First-principles data

Formula & Symmetry & Case & Functional & Remark & ΔE vs. Fm$\bar{3}$m order [meV per atom] \\
\hline
Pb$_{2}$ScSbO$_{6}$ & P4/mmm, no. 123 & P4/mmm-type order, 67% pairs of dissimilar atoms & rSCAN & doubtful: it includes the strain energy of another functional's geometry & 42.75 \\
WMoO6 & P4/mmm & P4/mmm order with 33% unlike pairs & PBEsol & - & -0.992 \\
Cs$_{2}$AgBiBr$_{6}$ (CABB) & P4/mmm, no. 123 & P4/mmm-type order, 33% pairs of dissimilar atoms & PBEsol & - & 53.03 \\
SnTiSr$_{2}$O$_{6}$ & P4/mmm, no. 123 & P4/mmm-type order, 67% pairs of dissimilar atoms & rev-vdW-DF2 & doubtful: it includes the strain energy of another functional's geometry & 9.836 \\
AgScRb$_{2}$Br$_{6}$ & P4/mmm, no. 123 & P4/mmm-type order, 67% pairs of dissimilar atoms & LDA & doubtful: it includes the strain energy of another functional's geometry & 21.23 \\
Cs2AgYBr6 & P4/mmm & P4/mmm order with 67% unlike pairs & PBEsol+SOC & doubtful: it includes the strain energy of another functional's geometry & 24.64 \\
BaCaTi$_{2}$O$_{6}$ & P4/mmm & P4/mmm chemical order, 67% hetero-pairs & rigid-ion Morse (force field) & - & -9.888 \\
Pd2LiBi & Pm-3m & - & PBEsol & doubtful & 87.19 \\
Zr$_{2}$SrBaO$_{6}$ & P4/mmm, no. 123 & P4/mmm-type order, 67% pairs of dissimilar atoms & PET-MAD-S 1.6 (machine-learned potential) & - & -1.717 \\
Ba2ScNbO6 & P4/mmm & P4/mmm order with 33% unlike pairs & CHGNet 0.3.0 (machine-learned potential) & - & 40.26 \\
TiCa$_{2}$SiO$_{6}$ & P4/mmm, no. 123 & P4/mmm-type order, 33% pairs of dissimilar atoms & r2SCANh & doubtful: it includes the strain energy of another functional's geometry & 63.66 \\
CaLi$_{2}$Si & P4/mmm, no. 123 & P4/mmm-type order, 33% pairs of dissimilar atoms & PBEsol & doubtful: it includes the strain energy of another functional's geometry & 338.3 \\
NaCs$_{2}$SbCl$_{6}$ & P4/mmm, no. 123 & P4/mmm-type order, 67% pairs of dissimilar atoms & PBEsol & - & 30.88 \\
Cs$_{2}$LiYCl$_{6}$ (cesium lithium yttrium chloride) & P4/mmm, no. 123 & P4/mmm-type order, 33% pairs of dissimilar atoms & rev-vdW-DF2 & doubtful: it includes the strain energy of another functional's geometry & 81.76 \\
Cs2LiLaCl6 & P4/mmm & P4/mmm order with 67% unlike pairs & LDA (VWN) & doubtful: it includes the strain energy of another functional's geometry & 56.07 \\
Sr$_{2}$MgTeO$_{6}$ & P4/mmm, no. 123 & P4/mmm-type order, 33% pairs of dissimilar atoms & vdW-DF-cx & doubtful: it includes the strain energy of another functional's geometry & 235.7 \\
Ga$_{2}$PdLi & P4/mmm, no. 123 & P4/mmm-type order, 67% pairs of dissimilar atoms & AM05 & doubtful: it includes the strain energy of another functional's geometry & 83.15 \\
SnTiPb$_{2}$O$_{6}$ & P4/mmm, no. 123 & P4/mmm-type order, 67% pairs of dissimilar atoms & PBE & - & 8.360 \\
Cs2ScAgCl6 & P4/mmm & P4/mmm order with 33% unlike pairs & CHGNet 0.3.0+D3(BJ) (machine-learned potential) & - & 48.01 \\
SnAg$_{2}$Li & P4/mmm, no. 123 & - & MACE-MPA-0 (machine-learned potential) & - & 39.22 \\
AlMn$_{2}$V & P4/mmm, no. 123 & - & LDA & doubtful: it includes the strain energy of another functional's geometry & 35.94 \\
Ba$_{2}$YNbO$_{6}$ (BYNO) & P4/mmm, no. 123 & P4/mmm-type order, 67% pairs of dissimilar atoms & revPBE & - & 35.84 \\
TiZrSr$_{2}$O$_{6}$ & P4/mmm, no. 123 & P4/mmm-type order, 67% pairs of dissimilar atoms & PET-OMat-S (machine-learned potential) & - & 12.48 \\
ScBa$_{2}$SbO$_{6}$ & P4/mmm, no. 123 & P4/mmm-type order, 67% pairs of dissimilar atoms & r2SCAN0 & doubtful: it includes the strain energy of another functional's geometry & 39.11 \\
Sr2FeOsO6 & P4/mmm & P4/mmm order with 33% unlike pairs & PET-OMat-S (machine-learned potential) & - & 56.71 \\
BaSrTi$_{2}$O$_{6}$ (BST50) & P4/mmm, no. 123 & P4/mmm-type order, 33% pairs of dissimilar atoms & LDA & doubtful: it includes the strain energy of another functional's geometry & -7.488 \\
Pb$_{2}$MgTeO$_{6}$ & P4/mmm, no. 123 & P4/mmm-type order, 67% pairs of dissimilar atoms & PBE & - & 111.4 \\
Ni2MnIn & P42/mmc & - & PBE & doubtful & 40.24 \\
SnZrBa$_{2}$O$_{6}$ & P4/mmm, no. 123 & P4/mmm-type order, 67% pairs of dissimilar atoms & rigid-ion Morse (force field) & - & 1.175 \\
Ni2AuSn & Pm-3m & - & PBEsol & doubtful: it includes the strain energy of another functional's geometry & 63.65 \\
AuAgTi$_{6}$ & P4/mmm, no. 123 & P4/mmm-type order, 67% pairs of dissimilar atoms & PET-OMat-S (machine-learned potential) & - & 0.121 \\
BiTlCs$_{2}$Br$_{6}$ & P4/mmm, no. 123 & P4/mmm-type order, 33% pairs of dissimilar atoms & PBE & - & 77.14 \\